{"formula": "a 3-layer stack of InSe in AbbA CaaC AbbA stacking", "case": "sites lettered from the bottom, anions in capitals", "xc": "r2SCAN+rVV10", "remark": "not checked against measurements", "interlayer binding energy E_b per interface [meV Å⁻²]": 14.85, "Δφ (electrostatic potential in vacuum, above minus below) [mV]": 0.0, "2D sheet polarization normal to the plane (positive toward the top) [pC/m]": 0.000}
{"formula": "a 3-atom Pt cluster on monolayer 1T-SnS2", "case": "lowest form found, including any reaction with the surface", "xc": "rev-vdW-DF2", "remark": "the same calculation in r2SCAN+rVV10 missed its lab check; it reacts with the surface, and a lower structure may well be missing; the program warned about an electronic state", "binding energy per atom relative to free atoms (positive = bound) [eV]": 5.68}